bixbyite In2O3, vacancy on the In sublattice, on In bonded to 6 O at 2.19 Å on average, magnetization 0 μB per cell at charge -1 and 1 μB per cell at charge -2, not the lowest-energy form at charge -1 / HSE06 hybrid DFT (remark: one charge is never the lowest (negative U); a lower electronic state was found) / mass-weighted displacement ΔQ between the charge states (-1/-2): 2.25 amu^½ Å / largest displacement of an atom between the charge states (-1/-2): 0.08 Å
polar orthorhombic HfO2 (Pca21) with clustered Ce dopants on 12.5% of the cation sites, mechanically free Hf28Ce4O64 cell, single-domain switching, spacer layers turning polar and polar layers nonpolar / r2SCAN+rVV10 (remark: this method missed its lab check; another path to the same state is lower; real films switch at far lower fields) / intrinsic coercive field from the path's steepest slope (forward): 14.1 MV/cm / intrinsic coercive field from the path's steepest slope (backward): 12.9 MV/cm
amorphous AlOF, reaction Al(OCH3)* + 2 F* → Al vacancy + AlF2(OCH3)(g) at a top Al atom (originally bonded to 4 F and 2 O), 1.39 nm² cell of a rebuilt version of the surface / rev-vdW-DF2//r2SCAN+rVV10 (remark: not checked against measurements; one site of one small amorphous model) / desorption energy of the etch product: 5.07 eV
Al(CH3)3(ads) on (Al,Sc)-terminated Al3Sc(111) with Cl preadsorbed at 8.6 nm⁻², periodic surface cell of 1.16 square nanometres / optB88-vdW//rev-vdW-DF2 (remark: the same calculation in rev-vdW-DF2 missed its lab check on clean surfaces; it binds differently on the clean surface) / change in adsorption energy from the clean surface (positive if weaker): 0.43 eV
zinc-blende SiGe (F-43m, cubic), C interstitial, an ordered alloy, charge +1, C2v symmetry, local vibrational mode: the highest of 4 / RPBE at r2SCAN's lattice / harmonic wavenumber (64-site cell, one k-point): 909 cm-1
dissociative electron attachment to gas-phase TeOBr yielding TeO⁻ + Br / PBE0-D3(BJ)//ωB97X-D3(BJ) (remark: not checked against measurements) / thermochemical threshold energy at 0 K: 0.45 eV
unsupported (110) thin film of polar orthorhombic HfO2 (space group Pmn21) with a thickness of 5 metal-atom layers, Miller indices referred to a 3.4 × 5.1 × 3.8 Å cell, under +1.5% biaxial strain, clean surfaces / one-shot HSE06 on r2SCAN+rVV10 orbitals and geometries (remark: not checked against measurements; the k-mesh can miss a band edge) / ionisation energy (mean of both faces): 7.89 eV / electron affinity (mean of both faces): 2.60 eV / calculated band gap (counting any surface states): 5.29 eV
cation-codoped polar orthorhombic HfO2 containing Gd (6.25% of cation sites) and Nb (6.25% of cation sites), zero stress, single Hf28Gd2Nb2O64 SQS, homogeneous polarization switching via the tetragonal phase / r2SCAN meta-GGA (remark: the same calculation in r2SCAN+rVV10 missed its lab check; probably an upper bound; real films switch at far lower fields) / intrinsic coercive field from the path's steepest slope (forward): 13.2 MV/cm / intrinsic coercive field from the path's steepest slope (backward): 14.6 MV/cm
(111)-oriented germanium in which every top surface atom carries one H atom, etch step (*Ge)3GeF + H2O(g) → (*Ge)2GeF(OH) + *GeH (H2O breaking the Ge-Ge back bond), lateral cell size: 1.25 nm² / transition-state theory on rev-vdW-DF2//r2SCAN+rVV10 (remark: r2SCAN+rVV10 missed its lab check on barriers) / log10 of the rate of crossing the barrier in s⁻¹ (from the gas at 1 Torr, per free site, 25 °C): -23.7 / log10 of the rate of crossing the barrier in s⁻¹ (from the gas at 1 Torr, per free site, 250 °C): -12.6 / log10 of the rate of crossing the barrier in s⁻¹ (from the gas at 1 Torr, per free site, 600 °C): -6.5 / log10 of the rate constant of crossing the barrier in s⁻¹ (from the adsorbed state, 25 °C): -18.7 / log10 of the rate constant of crossing the barrier in s⁻¹ (from the adsorbed state, 250 °C): -6.1
the reaction Al(CH3CH(CH2)CH3)(Cp)* → Al(Cp)* + CH3CH(CH2)CH3* on Al/Co-terminated CoAl(110) / optB88-vdW//rev-vdW-DF2 (remark: the same calculation in rev-vdW-DF2 missed its lab check; the program warned about an electronic state; a much lower path may exist) / activation barrier from the adsorbed reactant: 1.37 eV
clean (111) facet of Cu, reaction HfCl4 → HfCl3* + Cl* at a full inhibitor layer of diethyl sulfide (bound by Et2S → C4H9S* + ½ H2; 2.7 per nm²), 1.48 nm² periodic slab model / optB88-vdW//r2SCAN+rVV10 (remark: not checked against measurements; the inhibitors move aside, over an unknown barrier) / reaction energy (from the separated reactants to the adsorbed products): -0.53 eV
I atom loss from gas-phase LuI2⁻ to give LuI⁻ / ωB97M-V//ωB97X-D3(BJ) (remark: not checked against measurements; includes a large, rough spin-orbit shift) / dissociation energy at 0 K: 4.63 eV